Q: What does HSE06@PBE give for a neutral phosphorus antisite on the arsenic site (site 1 of 2) in In3Ga2P3As2 (Cm) (30-site supercell)?
A: The calculated widest gap in the density of states around E_F is 0.847 eV and the calculated HOMO-LUMO gap is 0.847 eV.

Task: estimate the DFT-LDA result for a (11-20)-oriented rhombohedral Bi surface (film thickness 4.5 Å).
Answer: γ_surf 0.43 J m-2
When Bi (phase not stated) is measured, the mean surface energy is 0.55 J/m² (523 K).